| formula | space group | system | method | remark | result | experiment |
|---|---|---|---|---|---|---|
| Ni$_3$CoSe$_2$S$_2$ | P-42m | superlattice with 2/2 periodicity | rVV10 | - | net spin moment 0.2 μ_B/atom | - |
| FeMnNb | Imma | - | v2-sregTM | - | calculated energy gap 0.0 eV | - |
| γ-AlTi | P4/mmm | - | PET-OMat-S (machine-learned potential) | - | B$_0$ 110 GPa | AlTi (γ, P4/mmm): bulk modulus 110 GPa (298 K) |
| V2Cr2GaSnC2 | P3m1 | 1 + 1 superlattice | MS-B86bl | - | net spin moment 0.2 μ_B/atom | - |
| SnNi$_6$Sb | P-3m1 | superlattice with 2/2 periodicity | GGA-PBEsol | - | formation enthalpy -0.2 eV per atom | - |
| InAuGeS$_4$ | I-4 | - | SevenNet-l3i5 (machine-learned potential) | - | formation enthalpy -0.3 eV per atom | - |
| Al$_2$InNP$_2$ | P3m1 | - | r²SCAN | - | electron effective mass m* 0.13 m₀ | - |
| Ir$_3$Hf$_2$ | I4/mmm | - | TM | doubtful: it includes the strain energy of another functional's geometry | formation enthalpy -0.7 eV per atom | - |
| Ag$_3$Ti | Pmmn | - | EAM (force field) | - | Voigt–Reuss–Hill shear modulus 32.30 GPa; Young's modulus (Voigt–Reuss–Hill average) 88.24 GPa; maximum zone-centre phonon frequency ω$_{max}$ of the modelled cell 213.8 1/cm; Poisson's ratio ν$_H$ in the Hill approximation 0.366; longitudinal wave speed c$_L$ in a polycrystal 4.148 km/s; transverse sound velocity v$_t$ of the polycrystalline aggregate 1.907 km/s | - |
| Ru$_3$Ti$_2$Sb$_2$ | R3m | - | r²SCAN | - | formation enthalpy -0.7 eV per atom | - |
| LaCa$_2$GeN | P4/mmm | - | SevenNet-0 (machine-learned potential) | - | B$_0$ 57 GPa | - |
| AuPdVTa$_5$ | Pmm2 | superlattice with 1/1 periodicity | r²SCAN | - | mean atomic volume 17 Å³ per atom | - |
| ScRbSe$_2$ | R3m | - | GGA-PBEsol | - | formation enthalpy -1.6 eV per atom | - |
| rhombohedral RuPtCoNi₂Al₃ | #160 | SL with (m, n) = (1, 1) | MS0 | - | net spin moment 0.4 μ_B/atom | - |
| BiIn$_2$Cd$_2$SbSe$_2$ | Pm | superlattice with 2/2 periodicity | r²SCAN | - | average bond length from Sb to its 4 closest atoms 2.793 Å; average bond length from Bi to its 4 closest atoms 2.855 Å | - |
| Ti2Fe3As2 | R3m | - | MACE-MPA-0+D3(BJ) (machine-learned potential) | - | mean atomic volume 13 Å³ per atom | - |
| ordered Zr$_{0.5}$Ti$_{0.5}$Nb$_2$Cd | P-4m2 | superlattice with 1/1 periodicity | PBEsol+DMFT | - | largest persistent d-electron local moment in the paramagnet 0.260 μ_B; maximum short-time (τ = 0) d-shell moment 1.788 μ_B; quasiparticle mass enhancement 1/Z 1.183 | - |
| InAuAgBa$_2$ | Pmmm | superlattice with 1/1 periodicity | r²SCAN | - | formation enthalpy -0.6 eV per atom | - |
| ordered ZnSe$_{0.5}$S$_{0.5}$ | P4/mmm | superlattice with 3/3 periodicity | HSE | - | N(E) within ~0.4 eV of E$_F$ 0.104 states/eV per atom | - |
| BiZn$_2$CdSb | P3m1 | superlattice with 1/1 periodicity | GGA-PBEsol | - | mean atomic volume 24 Å³ per atom | - |
| RbCN | R3m | - | DD-PBE0 | - | calculated energy gap 9.1 eV | - |
| TaSi$_2$ | Pnma | - | TM | - | N(E) within ~0.4 eV of E$_F$ 0.413 states/eV per atom | - |
| Co$_3$PdPt | Imm2 | - | GGA-PBEsol | - | N(E) within ~0.4 eV of E$_F$ 1.029 states/eV per atom; spin polarization ratio near the Fermi energy -55.76 %; largest atomic spin magnetic moment 1.875 μ_B | - |
| HgBaGe | P6$_3$/mmc | - | MS2 | doubtful: it includes the strain energy of another functional's geometry | formation enthalpy -0.6 eV per atom | - |
| Ni$_4$PdFe | P-3m1 | superlattice with 2/2 periodicity | MACE-MPA-0 (machine-learned potential) | - | formation enthalpy 0.0 eV per atom | - |
| 3R-NbSe$_2$ | - | - | r2SCAN+D3(BJ) | - | mass density 6.319 g/cc; mean nearest-neighbour distance 2.596 Å; lattice parameter a 3.457 Å; unit-cell parameter c 19.11 Å; average bond length from Nb to its 6 closest atoms 2.597 Å | a = 3.45, c = 18.88 Å (3R, phase reported at Nb excess x about 0.11); NbSe2 (hexagonal, P63/mmc): density 6.3 g/cm³ (298 K) |
| ScNaS$_2$ | P3m1 | - | vdW-DF2 | - | directional harmonic mean hole mass ⟨1/m$_h$*⟩⁻¹ 0.574 m₀; 50th-percentile optical transition energy 4.668 eV | - |
| BiU$_2$SbTe$_2$ | P-4m2 | superlattice with 1/1 periodicity | WC | - | N(E) within ~0.4 eV of E$_F$ 2.137 states/eV per atom; spin polarization ratio near the Fermi energy 86.57 %; largest atomic spin magnetic moment 2.372 μ_B | - |
| CuNi$_3$Ca$_2$Si$_2$ | P3m1 | - | WC | doubtful: it includes the strain energy of another functional's geometry | formation enthalpy -0.5 eV per atom | - |
| CdMnCs$_2$Br$_6$ | P-3m1 | superlattice with 1/1 periodicity | GGA-PBEsol | - | formation enthalpy -1.4 eV per atom | - |
| ordered CuAsSe$_{0.5}$S$_{0.5}$ | Pmc2$_1$ | superlattice with 1/1 periodicity | MACE-MPA-0 (machine-learned potential) | - | Debye temperature Θ$_D$ from the average sound velocity 237.5 K | - |
| SnAlTi$_6$ | P-6m2 | superlattice with 1/1 periodicity | GGA-PBEsol | - | mean atomic volume 17 Å³ per atom | - |